Calculated properties

When the surface reaction SiH₃Cl_ads → SiH₂Cl_ads + H_ads on tetragonal MoSi₂(110) terminated by both Mo and Si atoms is calculated with RPBE//rev-vdW-DF2 (remark: it probably has a faster way to split), the activation energy from the adsorbed reactant is 0.11 eV and the energy of the activated complex relative to the reactant in the gas phase is -0.59 eV.

When the etch step (*Si)2(*SiCl)Si• + BCl3(g) → (*Si)2(*SiCl)SiCl + BCl2(g) (the dangling bond taking Cl from BCl3) on Si(100)-(2×1) slab fully Cl-capped at the dimers, one Cl per dimer atom (lateral cell area of 1.18 nm²) is calculated with transition-state theory on HSE06-D3(BJ)//r2SCAN+rVV10 (remark: this method missed its lab check on barriers; semilocal DFT tends to lower or remove radicals' barriers; the products lie above the transition state), the base-10 logarithm of the forward rate per unoccupied site in s⁻¹, from the gas at 1 Torr, 25 °C is -11.4, the base-10 logarithm of the forward rate per unoccupied site in s⁻¹, from the gas at 1 Torr, 250 °C is -5.4, the base-10 logarithm of the forward rate per unoccupied site in s⁻¹, from the gas at 1 Torr, 600 °C is -2.1, the log10 k_ads→TS (s⁻¹) at 25 °C, adsorbed state as reactant is -6.5, the log10 k_ads→TS (s⁻¹) at 250 °C, adsorbed state as reactant is 1.8 and the log10 k_ads→TS (s⁻¹) at 600 °C, adsorbed state as reactant is 6.2.